Calculated properties

crystal  symmetry  system  functional  remark  result
hydroxylated m-HfO₂(-111) with 2.3 terminal OH, 2.3 bridging OH and 2.3 H₂O per nm²  -  F atom (bonded to Mo, and to Hf of the surface; accepting an H bond from O; F-Mo 2.01 Å, F-surface Hf 2.40 Å) of intact adsorbed MoF6, at a coverage of 0.76/nm²  r²SCAN on r²SCAN+rVV10 geometries  a bond of the surface opens  initial-state Bader charge of F (no core hole) -0.69 e; Bader charge on core-ionised F, counting the hole's positive charge -0.03 e; adsorbate Bader electron gain in the core-hole state (overstates charge transfer) 0.24
amorphous oxide of In and Ga in the atomic ratio 2:1  -  O atom (bonded to 4 In; 3.66 Å from the defect) at an O vacancy holding one H (charge +1; as H on metal; the missing O was bonded to 3 In and 1 Ga; nearest metals In at 2.2 Å, In at 2.2 Å, In at 2.2 Å, Ga at 2.3 Å and Ga at 4.0 Å)  DFT (r2SCAN)  not checked against measurements; a learned potential made the glass; without the cell's charged background, about 0.2 eV higher per unit of positive charge; with the core hole its sign may differ  O 1s XPS binding energy shift (initial-state approximation) referenced to the mean of all O sites in the defect-free film -0.14 eV; initial-state contribution to the O 1s binding energy shift, referenced to the same atom with no defect present -0.04 eV
O vacancy with added NH near the interface of SiO2 on the polar faces of GaN  -  GaN(0001)/a-SiO₂, Ga face, interface 1, distance 0.7 Å into a-SiO₂  DFT (r2SCAN)  one site in one model; not checked against measurements  binding energy of NH at the defect relative to a free NH radical (positive if bound), same charge +2 before and after 3.02 eV; binding energy of NH at the defect relative to a free NH radical (positive if bound), same charge +1 before and after 5.11 eV; binding energy of NH at the defect relative to a free NH radical (positive if bound), same charge 0 before and after 6.39 eV; E_bind (> 0 for bound) with respect to free NH•, E_F at VBM(GaN) 4.04 eV; E_bind (gas-phase NH radical reference, >0 = bound), E_F at midgap of GaN 6.39 eV; NH dissociation energy to the free NH radical, Fermi level at the conduction-band edge of GaN 6.39 eV
3C-SiC  F-43m  B on C's site next to P on Si's site, 3C polytype, charge +1, spin 1/2, about Cs symmetry, nucleus: P with 3 C at 1.83 Å and 1 B at 1.86 Å, part of the defect, 1.86 Å from the atom with the most spin  hybrid DFT (HSE06)  probably depends on the cell's size; the isotropic part lacks core polarization  isotropic ³¹P hyperfine coupling constant -45.7 MHz; b(³¹P) (A∥ = a + 2b) -1.39 MHz